Computed values

Compound & Space group & Case & Method & Result \\
\hline
InNi$_{4}$Sb & Cmcm, no. 63 & (010) slab, d$_{slab}$ = 8.7 Å & GGA-PBEsol & density of states N(E) averaged over approximately E$_{F}$ ± 0.2 eV 0.842 states/eV per atom \\
ordered HfGe$_{0.5}$Si$_{0.5}$O$_{4}$ & Cmmm, no. 65 & - & r2SCAN meta-GGA & a-axis lattice constant 6.412 Å; cell parameter along the b axis 6.569 Å; lattice constant c 6.003 Å \\
As$_{4}$Ba$_{3}$Ir$_{3}$NiRu$_{2}$Sb$_{2}$ & P1, no. 1 & - & r2SCAN meta-GGA & density of states N(E) averaged over approximately E$_{F}$ ± 0.4 eV 0.549 states/eV per atom; mixing energy relative to Ba$_{3}$NiRu$_{2}$Ir$_{3}$As$_{6}$ and Ba$_{3}$NiRu$_{2}$Ir$_{3}$Sb$_{6}$ in the F222 structure 12.73 meV/atom \\
Sn$_{2}$Te$_{5}$ & C2/m, no. 12 & - & SevenNet-l3i5 (machine-learned potential) & bulk modulus B 19 GPa \\